When Lu₄Sc₂RhO₁₂ [P1] is calculated with r2SCAN+rVV10 (remark: doubtful), the directionally averaged hole effective mass (harmonic mean) is 2.248 m_e.
When Be₂Ge₂P₃Sb [C2] is calculated with r2SCAN, the directionally averaged hole effective mass (harmonic mean) is 0.207 m_e, the Hill shear modulus is 61.34 GPa, the E_VRH is 146.8 GPa, the ν_VRH is 0.197 and the polycrystalline longitudinal sound velocity is 6.311 km/s.
When yttrium fluoroselenide (YSeF) [C2/m] is calculated with vdW-DF-cx, the directionally averaged hole effective mass (harmonic mean) is 0.816 m_e.
We ran r2SCAN on AuScO₂ [R3̄m] and found that its directionally averaged hole effective mass (harmonic mean) is 0.405 m_e.
We ran PBEsol on Sc₂C₃N₆ [R3̄c] (at 5 GPa) and found that its directionally averaged hole effective mass (harmonic mean) is 1.307 m_e.
We ran r2SCAN+D3(BJ) on BiNS₂F₆ [Cmmm] (remark: doubtful) and found that its directionally averaged hole effective mass (harmonic mean) is 1.204 m_e.
When ZrP₂O₆H₂ [P3̄m1] (+1.6% (0001) biaxial strain) is calculated with HLE17 (remark: doubtful), the directionally averaged hole effective mass (harmonic mean) is 2.490 m_e.
When BeCuGaSe₃ [Cc] (-0.5% (001) biaxial strain) is calculated with PBEsol (remark: doubtful), the directionally averaged hole effective mass (harmonic mean) is 0.319 m_e.
We ran PBEsol on Pb₃F₄Br₂ [P3̄m1] (remark: doubtful: two programs disagree under PBEsol) and found that its directionally averaged hole effective mass (harmonic mean) is 3.740 m_e and its ν_VRH is 0.291.
When Ca₂MnS₃ [P3̄m1] is calculated with r2SCAN (remark: not the ground state), the directionally averaged hole effective mass (harmonic mean) is 0.590 m_e, the Hill shear modulus is 39.84 GPa, the E_VRH is 100.2 GPa, the elastic constant C11 is 119.5 GPa, the elastic constant C12 is 45.07 GPa and the elastic constant C13 is 42.66 GPa.
When GeSb4S7 [P-3m1] is calculated with rev-vdW-DF2, the directionally averaged hole effective mass (harmonic mean) is 0.340 m_e.
We ran PBEsol+D3(BJ) on C₄H₈N₂O₂Se [P1̄] (+1% (010) biaxial strain, out-of-plane dimension fixed) (remark: doubtful: the cell may not be fully relaxed) and found that its directionally averaged hole effective mass (harmonic mean) is 4.517 m_e.
We ran TM on Mo₃S₃SeTe₂ [Cm] and found that its directionally averaged hole effective mass (harmonic mean) is 1.021 m_e.
We ran r2SCAN on CdSiBr₆ [R3̄] (remark: doubtful) and found that its directionally averaged hole effective mass (harmonic mean) is 1.415 m_e.
We ran vdW-DF-cx on PbGe₂Cl₆ [C2/m] and found that its directionally averaged hole effective mass (harmonic mean) is 6.914 m_e.
When In₂Al₃P₅ [R3m] (-0.75% (101̄0) biaxial strain) is calculated with r2SCAN, the directionally averaged hole effective mass (harmonic mean) is 0.357 m_e, the E_strained − E_unstrained is 1.316 meV/atom and the direction-averaged in-plane stress σip (positive for tension) is -1.223 GPa.